Simulation summary

crystal, symmetry, system, theory, remark, result, observed
huntite CaMg3(CO3)4, -, holes, HSE06 + spin-orbit coupling, "The holes are so heavy that they may hop rather than move in bands, which the calculation assumes", Seebeck coefficient S at T = 600 K and doping concentration 1e+18 cm⁻³ 800 μV K⁻¹; Seebeck coefficient S at T = 600 K and doping concentration 1e+19 cm⁻³ 603 μV K⁻¹; Seebeck coefficient S at T = 600 K and doping concentration 1e+20 cm⁻³ 404 μV K⁻¹; Seebeck coefficient S at T = 600 K and doping concentration 1e+21 cm⁻³ 200 μV K⁻¹, -
Nb2RuPdSn2, I-42d, -, DFT (r2SCAN), without LO-TO splitting, ω_max(Γ) 232 cm⁻¹, -
Mg4Nb2O9, P-3c1, -, DFT (r2SCAN), -, orientationally averaged static dielectric constant ε(0) 13.2; mean polar optical phonon energy 85 meV; average phonon energy 48 meV, "static permittivity = 11 (ceramic, at microwave frequency)"
LaYO3, P21/m, holes, r²SCAN + spin-orbit coupling, -, Seebeck coefficient S at T = 300 K and doping concentration 1e+18 cm⁻³ 740 μV K⁻¹; Seebeck coefficient S at T = 300 K and doping concentration 1e+19 cm⁻³ 542 μV K⁻¹; Seebeck coefficient S at T = 300 K and doping concentration 1e+20 cm⁻³ 344 μV K⁻¹; Seebeck coefficient S at T = 300 K and doping concentration 1e+21 cm⁻³ 153 μV K⁻¹, -
Cu2CdGeSe2S2, Fmm2, holes, r²SCAN + spin-orbit coupling, "The undoped crystal's own electrons and holes change the coefficient by 10 μV/K or more up to 10¹⁸ per cm³ at 600 K and up to 10¹⁹ at 900 K, and the second set's often at heavier doping and lower temperature too. Those values, of which some even have their sign reversed, hang on the gap, and on giving electrons and holes the same relaxation time. r2SCAN usually makes a gap too narrow. HSE06 gives these bands a gap of 1.19 eV", Seebeck coefficient S at T = 600 K and doping concentration 1e+18 cm⁻³ 358 μV K⁻¹; Seebeck coefficient S at T = 600 K and doping concentration 1e+19 cm⁻³ 491 μV K⁻¹; Seebeck coefficient S at T = 600 K and doping concentration 1e+20 cm⁻³ 304 μV K⁻¹; Seebeck coefficient S at T = 600 K and doping concentration 1e+21 cm⁻³ 139 μV K⁻¹, -
Hf2GaN, P63/mmc, -, DFT (r2SCAN), -, density of states at the Fermi level with spin-orbit coupling 0.28 per eV per atom, -
LaSeCl, Pnma, -, r²SCAN+rVV10, -, mean atomic volume 25.1 Å^3/atom, -
Ce2CdO2Se2, P42/nmc, at a temperature of 600 K, DFT (r2SCAN), -, median heat-carrier speed in the least thermally conductive direction 1.9 km/s; κ-weighted median phonon lifetime for transport along the least conductive direction 27 ps, -
ordered Sn0.25Ge0.75, P-4m2, at a temperature of 300 K, DFT (r2SCAN), "metallic, and in good metals electrons carry most of the heat; the lattice part leaves out scattering by electrons, so may be too high", a-axis lattice thermal conductivity 32 W/(m·K); κL along b 32 W/(m·K); lattice part of the thermal conductivity along c 28 W/(m·K), -
Al2S3, Cc, at a temperature of 600 K, DFT (r2SCAN), -, a-axis lattice thermal conductivity 4.4 W/(m·K); κL along b 3.4 W/(m·K); lattice part of the thermal conductivity along c 5.8 W/(m·K), -
Ti2CN, P4/mmm, at a temperature of 600 K, DFT (r2SCAN), "metallic, and in good metals electrons carry most of the heat; by r2SCAN, their part is 48 W/(m K) at 300 K; the lattice part leaves out scattering by electrons, so may be too high", lattice thermal conductivity 17 W/(m·K); isotopically pure lattice thermal conductivity 18 W/(m·K); lattice thermal conductivity at a crystallite size of 100 nm 12 W/(m·K); phonon thermal diffusivity Dph 4.4 mm²/s; CV 3.85 MJ/(m³ K); anharmonic phonon linewidth as a percentage of phonon frequency (weighted by heat capacity) 1.8, -
Ca3TeS2, P-3m1, holes, HSE06 + spin-orbit coupling, -, Seebeck coefficient S at T = 300 K and doping concentration 1e+18 cm⁻³ 443 μV K⁻¹; Seebeck coefficient S at T = 300 K and doping concentration 1e+19 cm⁻³ 251 μV K⁻¹; Seebeck coefficient S at T = 300 K and doping concentration 1e+20 cm⁻³ 87 μV K⁻¹; Seebeck coefficient S at T = 300 K and doping concentration 1e+21 cm⁻³ 17 μV K⁻¹, -